{"compound": "PdSe₂ (palladium diselenide)", "space_group": "Pa-3, cubic", "method": "PBEsol", "remark": "doubtful: the k-mesh, or the interpolation on it, may be too coarse", "average linear thermal expansion coefficient at 300 K [ppm/K]": 7.149, "mode-averaged Grüneisen parameter at T = 300 K": 1.092}
{"compound": "cesium gold oxide (CsAuO₂)", "space_group": "Cmcm, orthorhombic", "method": "r2SCAN+D3(BJ)-ATM", "formation enthalpy [eV per atom]": -0.91}
{"compound": "rubidium potassium magnesium hydride (RbKMgH₄)", "space_group": "I4mm, tetragonal", "system": "at 10 GPa", "method": "r2SCAN", "lattice constant a [angstrom]": 3.754, "c-axis length [angstrom]": 12.68, "mass per unit volume [g/cm³]": 2.841, "avg. NN distance rNN [angstrom]": 2.072, "shortest Rb nearest-neighbour distance [angstrom]": 2.520, "distance from Rb to its farthest first-shell neighbor [angstrom]": 2.718}
{"compound": "InCaSiH", "space_group": "P3m1, trigonal", "system": "using the CaInGeH cell parameters", "method": "HISS", "lowest q = 0 optical phonon frequency ν_opt (minus sign if imaginary) [cm^-1]": 114.3}
{"compound": "strontium copper telluride (SrCu₂Te₂)", "space_group": "I4/mmm, tetragonal", "method": "PBEsol0", "calculated band gap [eV]": 1.70}
{"compound": "PF₅ (phosphorus pentafluoride)", "space_group": "P6₃/mmc, hexagonal", "system": "at 1.5 GPa", "method": "vdW-DF2", "remark": "doubtful: the differences between the cells may be largely numerical noise or rounding", "lowest q = 0 optical phonon frequency ν_opt (minus sign if imaginary) [cm^-1]": 60.38}
{"compound": "Ti-W compound Ti₂W", "space_group": "I4/mmm, tetragonal", "system": "under biaxial strain of -3% in the (001) plane", "method": "vdW-DF2", "average DOS within approximately ±0.2 eV of the Fermi level [states/eV per atom]": 1.810, "average electron speed at the Fermi level [10⁵ m/s]": 2.664, "strain energy Es [meV atom⁻¹]": 19.16, "mean in-plane stress σ∥ (positive = tensile) [GPa]": -6.059}
{"compound": "HgInI", "space_group": "F-43m", "method": "PBEsol", "static εr": 16.6}